DFT results

subsurface interstitial O under the Si-terminated MnP-type RhSi(011) surface (axes b < a < c, 1.3 O atoms/nm², most stable site up to 2.15 Å deep) was studied in rev-vdW-DF2 (remark: this method missed its lab check on pure metals), where its E_abs(O) relative to gas-phase H2O minus H2 (negative = energetically favorable) equals 1.92 eV and its ΔE relative to on-surface O equals 1.81 eV.
Within ωB97M-V//r²SCAN+rVV10, NH2 adsorbed on bare Si0.5Ge0.5(100), with buckled dimers (p(2×2)) (coverage 0.82 per nm², intact) (remark: the same calculation in r2SCAN+rVV10 missed its lab check; one random arrangement of the alloy) is found to have an adsorption energy E_ads (negative = exothermic) of -3.74 eV.